Calculated properties

LAK on r2SCAN geometries predicts that InGaZnO4 (R3m) with [Zr_Ga] = 7.7×10²⁰ cm⁻³ (6.25% of all Ga sites) (gallium and zinc occupying different crystal layers, neutral dopant superlattice, r2SCAN cell parameters of the undoped host, SOC excluded) (remark: not checked against measurements) has a mean energy of the Zr d level in the conduction band (above the valence band edge) of 4.95 eV, a bottom of the Zr d level in the conduction band (above the valence band edge) of 4.65 eV, a top of the Zr d level in the conduction band (above the valence band edge) of 5.13 eV, a filling of the Zr d level in the conduction band of 0.0 % and a share on Zr of the Zr d level in the conduction band of 59 %.